DFT results

When O-site N with added H close to the a-SiO2/a-InGaZnO4 interface (z = 1.1 Å into amorphous InGaZnO4, with z = 0 at interface 2) is calculated with HISS (remark: one site in one model; a metastable level in HSE06; the passivant doesn't stay bonded at the defect; the defect moves or rebonds away from this site; includes a wider rearrangement of the stack; an unsure charge correction; its depth differs with its charge; the same calculation in HSE06 missed its lab check), the transition level above valence band of amorphous InGaZnO4 (+4/+2) is 2.42 eV.

We ran HISS on N_O defect near the interface between amorphous Al2O3 and the amorphous InGaZnO4 beneath it (interface 2, depth 5.2 Å into a-Al2O3, 3 aluminum neighbors) (remark: one site in one model; the same calculation in HSE06 missed its lab check) and found that its transition level above valence band of amorphous InGaZnO4 (0/-1) is 3.30 eV.

When Al_Ga defect near the interface between amorphous HfO2 and the amorphous InGaZnO4 beneath it (z = 2.9 Å into amorphous InGaZnO4, with z = 0 at interface 1) is calculated with HSE06 hybrid DFT (remark: one site in one model; a metastable level; the glass itself may hold the carrier; this method missed its lab check), the transition level above valence band of amorphous InGaZnO4 (+1/0) is 0.98 eV.